{"formula": "Y-Er-Au-Zn compound Y2ErAuZn2", "sg": "P-3m1", "xc": "HSE12", "calculated band gap [eV]": 0.00}
{"formula": "ZrSiC2", "sg": "P3m1", "case": "2.5 GPa", "xc": "DSH", "calculated band gap [eV]": 1.39}